Computed values

At the harmonic transition-state theory on r2SCAN+rVV10//rev-vdW-DF2 level, the reaction WCl* → W* + Cl* on Si-terminated tetragonal WSi2(112) precovered with 14.5 O per nm² (1.24 nm² cell) (remark: the same calculation in rev-vdW-DF2 missed its lab check on clean surfaces' barriers; the surface itself rearranges; the layer rearranges into a higher form than its reference, and a lower one may exist; the layer has a lower arrangement that the search missed; the barrier may be too high, as the path starts above the reactants' lowest state; may include a further rebuilding of the surface; no saddle, and the path may rise further) shows a log10 of the forward rate constant in s⁻¹ (200 °C) of 0.5, a log10 of the forward rate constant in s⁻¹ (300 °C) of 2.5 and a log10 of the forward rate constant in s⁻¹ (400 °C) of 4.0.
At the DLPNO-CCSD(T)/CBS//B3LYP-D4 plus ωB97M-V/SMD solvation level, the aqueous oxidation of the Si-Si bond of SiH2(SiH3)-SiH3 (a cluster model of silicon) by H2O2 (4 further explicit waters, etchant at 1 mol/L, an alternative to the lowest path found, multistep oxidation) (remark: this method missed its lab check; a structure keeps a stray imaginary mode) shows a Gibbs energy barrier at 25 °C (largest rise from the reactants or any minimum reached first) of 131.3 kJ/mol.
According to r2SCAN+rVV10//rev-vdW-DF2, CH$_3$CH$_2$CH$_3$* → CH$_3$CH$_2$CH$_2$* + H* on the Al-terminated NiAl(100) surface (remark: the same calculation in rev-vdW-DF2 missed its lab check) has an activation barrier from the adsorbed reactant of 0.96 eV and an energy of the transition state relative to the gas-phase reactant of 0.68 eV.
At the harmonic transition-state theory on rev-vdW-DF2 level, MoCl$_5$* → MoCl$_4$* + Cl* on Mo(321) with 7.2 × 10¹⁴ Cl atoms/cm² present beforehand (1.11 nm² cell) (remark: this method missed its lab check on clean surfaces' barriers; the layer rearranges into a higher form than its reference, and a lower one may exist; an adsorbed state may be short-lived; it may split as it lands; the barrier may be too high, as the path starts above the reactants' lowest state; no saddle was found on the path) shows a log10 of the backward rate constant in s⁻¹ (300 °C, per site at unit coverages) of -6.6.
According to r2SCAN, interstitial hydrogen in amorphous gallium tin zinc oxide (Ga:Sn:Zn = 1:2:4) (mean over sites) (remark: a learned potential made the glass; not checked against measurements) has a lowest single-hop barrier (charge +1, the proton moves to another O) of 0.71 eV and a lowest single-hop barrier (charge -1, H moves among the metals) of 0.77 eV.
According to PBEsol on HSE06 geometries, a Pt-on-Ti substitution in antiferrodistortive TiSrO$_3$ (charge +1, spin 1/2, about C1 symmetry, nucleus: O with 1 Pt at 1.94 Å, 1 Ti at 2.04 Å and 3 Sr at 2.66 to 2.78 Å, 1.94 Å from the atom with the most spin) (remark: some of the distortion may be the host's own) has an isotropic ¹⁷O hyperfine coupling a of -3.52 MHz, an axial ¹⁷O hyperfine coupling b (A∥ = a + 2b) of -17.2 MHz, a quadrupole coupling eQVzz/h of ¹⁷O of -6.24 MHz and a net spin on the atom (in its Voronoi cell) of 0.115 electrons.
At the r2SCAN+rVV10 level, a C atom (bonded to H, N and C; one of 2 alike) of intact adsorbed pyridine on bare InP(110) (coverage 0.68 per nm²) shows a bond length C-H of 1.08 Å, a bond length C-N of 1.34 Å, a bond length C-C of 1.38 Å and a height above the adsorbate-free surface's top heavy atom of 2.0 Å.
At the r2SCAN level, a Mg–Y defect pair (Mg$_\text{Hf}$–Y$_\text{Hf}$) in ordered Hf$_{0.5}$Zr$_{0.5}$O$_2$ (Pc, monoclinic) (polar orthorhombic phase, Hf and Zr in alternate (001) planes, charge -1) shows a Bader charge of O (one atom 4.1 Å from the defect's centre) of -1.35 e.
At the DD-PBE0 on HSE06 geometries level, Ga on Al's site next to Hf on Al's site in θ-Al2O3 (C2/m) (charge 0, spin 1/2, on the Al site with 4 O at a mean 1.77 Å and the Al site with 6 O at a mean 1.93 Å, about C1 symmetry, nucleus: Ga with 4 O at 1.86 to 1.87 Å, part of the defect, 2.93 Å from the atom with the most spin) (remark: this charge is never the stable one; the isotropic part lacks core polarization) shows an isotropic ⁶⁹Ga hyperfine coupling a of 545 MHz and an axial ⁶⁹Ga hyperfine coupling b (A∥ = a + 2b) of 28.8 MHz.
At the r2SCAN level, an O atom (bonded to 3 In and 1 Zn; 3.62 Å from the defect) at interstitial H (charge -1; as a hydroxyl; nearest metals In at 2.2 Å, In at 2.5 Å, Zn at 2.5 Å, In at 2.9 Å and Zn at 3.2 Å) in a-InZnO (In:Zn = 2:1) (remark: not checked against measurements; a learned potential made the glass; it may ionize in a larger cell; metals trap two of the electrons, and in HSE06 such forms are almost never as stable as charge +1; without the cell's charged background, about 0.2 eV higher per unit of positive charge; with the core hole its sign may differ) shows an initial-state O 1s binding-energy shift (relative to its element's mean in the defect-free film) of -0.59 eV and an initial-state O 1s binding-energy shift (relative to the same atom without the defect) of -0.24 eV.
According to r2SCAN+rVV10 with HSE06 band edges, an Ag interstitial in alpha-GeSe (with the pure elements as reservoirs) (remark: a lower state may be missing; not checked against measurements) has a formation energy with Fermi level in mid gap of 1.22 eV and a most stable charge with Fermi level in mid gap of 1 e.
According to LAK on r2SCAN geometries, a Zn atom (bonded to 4 O; 3.31 Å from the defect) at interstitial H (charge -1; as H on metal; nearest metals Zn at 1.6 Å, Ga at 2.6 Å, Zn at 2.7 Å, Zn at 3.0 Å and Ga at 3.0 Å) in a-GaZnO (Ga:Zn = 1:5) (remark: such values missed their lab check; a learned potential made the glass; usually not the lowest form at this charge; includes a lasting rearrangement of the glass) has a quadrupole coupling C_Q of ⁶⁷Zn of 16.5 MHz.